Simulation summary

When Cs2GeClBr3 [Immm] (-1% biaxial strain in the (001) plane) is calculated with DFT-PBEsol, the hole effective mass mh* harmonically averaged over directions is 0.149 m_0, the E(ε) − E(0) is 1.194 meV atom⁻¹ and the mean in-plane stress σ∥ (positive = tensile) is -0.509 GPa.